Q: What does BEEF-vdW give for NiGe₄ (P3₁21)?
A: The density of states within about 0.4 eV of the Fermi level is 0.384 states/eV per atom.

Task: estimate the HSE06 result for HfRhPb (Pnma) (+1.5% uniaxial strain along [100], other dimensions held).
Answer: density of states within about 0.4 eV of the Fermi level 0.458 states/eV per atom

Q: What does mBEEF give for TbPtAs (F-43m)?
A: The density of states within about 0.4 eV of the Fermi level is 0.781 states/eV per atom, the spin polarisation near the Fermi level is -93.12 % and the largest spin moment on one atom is 5.857 μB.

Q: What does r²SCAN+SOC give for Hf₃NbO₈ (Cmmm)?
A: The density of states within about 0.4 eV of the Fermi level is 0.410 states/eV per atom.

Q: What does PBEsol give for LaScPd₂InGa (P2/m)?
A: The density of states within about 0.4 eV of the Fermi level is 0.685 states/eV per atom.

Q: What does TM give for WMo₂VO₈ (P2/m)?
A: The density of states within about 0.4 eV of the Fermi level is 0.468 states/eV per atom.

Task: estimate the r2SCAN result for ZrCrSi₄C₆ (Pmm2).
Answer: density of states within about 0.4 eV of the Fermi level 0.148 states/eV per atom, spin polarisation near the Fermi level 41.84 % and largest spin moment on one atom 1.608 μB

Q: What does mBEEF give for Sc₄NiPt₃Cu₄Sn₄ (P-43m) (+1% biaxial strain in the (001) plane)?
A: The density of states within about 0.4 eV of the Fermi level is 0.340 states/eV per atom.